Calculated properties

DFT (r2SCAN) gives IrTa2V [Fm-3m] a bulk modulus of 257 GPa.
DFT (r2SCAN) predicts that Ge2PtSr2 [C2/m] has an elastic constant (C11) of 77.7 GPa, an elastic constant (C12) of 39.8 GPa, an elastic constant (C13) of 34.8 GPa, an elastic constant (C22) of 107 GPa, an elastic constant (C23) of 44.6 GPa and an elastic constant (C33) of 102 GPa.
r2SCAN shifted to the HSE06 gap predicts that Ce3GeO8 [I-42m] has an onset of direct absorption at 1 per μm of 3.42 eV, a calculated onset above band gap of 0.02 eV, an onset of direct absorption at 10 per μm of 3.53 eV, a direct absorption at 589 nm of 0.00 per μm and an efficiency of an ideal solar cell 0.5 μm thick by direct absorption of 1.6 %.
DFT (r2SCAN) gives SmFe2Ge2 [I4/mmm] a unscreened plasma energy of free electrons of 3.90 eV, a least unscreened plasma energy over polarisations of 3.70 eV, a lowest plasmon of 16.19 eV, a plasmonic quality −ε1/ε2 at 633 nm of 0.02, a sunlight absorbed by an opaque piece of 48 % and a daylight through a 10 nm film of 33 %.
DFT (r2SCAN) predicts that palladium silicide [Pnma] has a colour CIELAB (L*) of 79, a colour CIELAB (a*) of -2, a colour CIELAB (b*) of 3 and a colour CIELAB (C*) of 4.
hybrid DFT (HSE06) gives Ag2Na4PSb [Amm2] a calculated band gap of 1.1 eV.
DFT (r2SCAN) gives MgNZr3 [Cmcm] a field gradient Vzz (Mg) of 1.61 ×10²¹ V/m², a field gradient's asymmetry (Mg) of 0.11, a quadrupole coupling size (Mg) of 7.73 MHz, a highest NQR line (Mg) of 2.31 MHz, a field gradient Vzz (N) of 0.69 ×10²¹ V/m² and a field gradient's asymmetry (N) of 0.18.
DFT (r2SCAN) gives AuGa4La [P21/m] a resistivity times mean free path along worst axis of 20.5 ×10⁻¹⁶ Ω m².